Compound & Space group & Case & Functional & Remark & Net moment [μB per atom] & measured \\
\hline
CoPt$_2$Pd & P4/mmm & - & DFT (PBEsol) & - & 0.73 & - \\
Mn$_2$Sb (dimanganese antimonide) & P4/nmm & - & DFT (PBEsol) & not the ground state & 1.61 & saturation moment per atom = 0.624 μB \\
SrIrF$_6$ & R$\bar{3}$ & - & DFT (PBEsol) & - & 0.12 & - \\
L21 MnCo$_2$Si & - & biaxially strained by +0.5% in the (001) plane & DFT (PBEsol) & - & 1.25 & unstrained MnCo2Si (L21, Fm-3m): saturation moment per atom = 1.2 μB (polycrystal, bulk sample) \\